Calculated properties

According to DFT (r2SCAN), RbSnCl2I (110) [No. 2] (film thickness 13.8 Å) has an ionization energy of 6.31 eV. According to SevenNet-l3i5 (machine-learned potential), a neutral P vacancy (site 2 of 3) in GaAl5P3As3 [Pmm2] (24-atom cell, from the pure elements) has a defect formation energy of 3.98 eV. According to DFT (r2SCAN), NiAgSe3 (010) [No. 12] (film thickness 11.6 Å) has a work function of 5.25 eV. According to DFT (r2SCAN), the (110) surface of SrY4In5 [P4/mmm] (5.3 Å film) has a mean distance to the nearest neighbour of 3.236 Å, a distance between the film's outermost nuclei of 3.237 Å and a shortest distance between two atoms of 3.162 Å. According to DFT (r2SCAN), CaMgAu2 (11-20) [No. 166] (film thickness 9.3 Å) has a surface energy of 0.88 J/m2. According to DFT (PBEsol), Ga substituting for Si (GaSi) (next to 4 Mo, 2 Si and 4 Ti) in Ti4Mo2Si5 [No. 15] (site fraction 1/20) has a density of states within about 0.4 eV of the Fermi level of 0.515 states/eV per atom. According to PET-MAD-S 1.6 (machine-learned potential), the (10-11) surface of BaCaBiBr [R-3m] (9.0 Å film) has a surface energy of 0.51 J/m2. At the TM level, Sc5GeSe5 (100) [No. 12] (film thickness 17.1 Å) shows a calculated band gap of 0.00 eV.